4L MoSe2 (AbA/BcB/AbA/BcB), notation starts at the bottom, capitals mark anions, subject to a perpendicular field D/ε0, positive when directed upward, structure kept fixed | HSE06 on r2SCAN+rVV10 geometries (remark: not checked against measurements) | calculated E_gap under a -2 V/nm applied field: 1.233 eV | calculated E_gap under a 0 V/nm applied field: 1.552 eV | calculated E_gap under a 2 V/nm applied field: 1.193 eV
a parallel bilayer of MoSe2 on WSe2 in AbA CaC stacking, sites lettered from the bottom, anions in capitals, strained to a common lattice, in an applied vertical field D/ε0, positive upward, atoms held fixed | rev-vdW-DF2 (remark: not checked against measurements) | calculated E_gap under a -2 V/nm applied field: 1.098 eV | calculated E_gap under a -1 V/nm applied field: 1.171 eV | calculated E_gap under a -0.4 V/nm applied field: 1.198 eV | calculated E_gap under a 0 V/nm applied field: 1.212 eV | calculated E_gap under a 0.4 V/nm applied field: 1.225 eV | calculated E_gap under a 1 V/nm applied field: 1.242 eV